Simulation summary

A sheet of SnGeS3 (+2% biaxial strain in its plane) was studied in DFT (PBEsol), where its ionization energy equals 5.6 eV. Within hybrid DFT (HSE06), a sheet of GaB3N2P2 (+1% uniaxial strain in its plane, at right angles to a shortest lattice vector) (remark: doubtful) is found to have an ionization energy of 5.8 eV. Within DFT (r2SCAN), a sheet of ZrSnS2Se2 (-0.5% biaxial strain in its plane) (remark: doubtful) is found to have an ionization energy of 6.4 eV. Within DFT (PBEsol), a sheet of WMoO6 (remark: doubtful) is found to have an ionization energy of 8.8 eV. A sheet of Ge2SeTe (+0.75% biaxial strain in its plane) was studied in vdW-DF-cx (remark: doubtful), where its ionization energy equals 4.5 eV. Within DFT (r2SCAN), a sheet of USbAsO6 (+2% biaxial strain in its plane) (remark: doubtful) is found to have an ionization energy of 6.6 eV.